C substituting for Si near the SiO2/4H-SiC interfaces on the (0001) and (000-1) faces, model 3, in 4H-SiC at 0.8 Å from interface 1, the Si-face (0001) side contacting SiO2, (3C, 1O)-coordinated site
functional: r2SCAN
remark: one site in one model; shallow levels aren't counted
trap charge state in equilibrium with EF at Ev of 4H-SiC: 0.00 e
stable charge state for EF at the 4H-SiC conduction band minimum: -1 e

near-interface hydrogen interstitial in Al2O3/4H-SiC(0001), d = 4.6 Å into a-Al2O3, interface 2 (4H-SiC C face, (000-1)), 1O bonded at charge +1, 1O bonded at charge -1
functional: r2SCAN
remark: one site in one model; shallow levels aren't counted; includes a wider rearrangement of the stack; involves a charge that breaks a bond of the interface's own; the H stays a proton, with its electrons on the stack's own atoms; its depth differs with its charge
trap charge state in equilibrium with EF at Ev of 4H-SiC: 1 e
stable charge state for EF at the 4H-SiC conduction band minimum: -1 e